Computed values

Within BLYP, BaMnF4 [Cmc21] is found to have an isotropic shear modulus of 19.8 GPa, an isotropic Young's modulus of 52.6 GPa, an isotropic Poisson's ratio of 0.329, an elastic constant C11 of 112 GPa, an elastic constant C12 of 33.7 GPa and an elastic constant C13 of 52.6 GPa.
Experimentally, NbIr (P4/mmm) has a Young's modulus of 268 GPa (L1_0). Within r2SCAN+D3, NbIr [P4/mmm] is found to have an isotropic shear modulus of 115 GPa, an isotropic Young's modulus of 304 GPa, an isotropic Poisson's ratio of 0.322, an elastic constant C11 of 471 GPa, an elastic constant C12 of 154 GPa and an elastic constant C13 of 209 GPa.